Computed values

orthorhombic AgNCO (Cmcm), +2% (100) biaxial strain, out-of-plane dimension fixed by MACE-MPA-0+D3(BJ) (machine-learned potential) (remark: without LO-TO splitting) => maximum zone-center phonon frequency (no LO-TO splitting) 2021 1/cm
rhombohedral AuSiAs (R3m), -1.5% uniaxial deformation along [11-20] by r2SCAN (remark: without LO-TO splitting) => maximum zone-center phonon frequency (no LO-TO splitting) 488 1/cm
tetragonal TaNi₆Sn (P4/mmm), (110) biaxial strain, ε = -2% by PBEsol (remark: without LO-TO splitting) => maximum zone-center phonon frequency (no LO-TO splitting) 280 1/cm
NiPdAg2O4 (P2/m), -1% biaxial strain in the (001) plane by PBEsol (remark: without LO-TO splitting) => maximum zone-center phonon frequency (no LO-TO splitting) 641 1/cm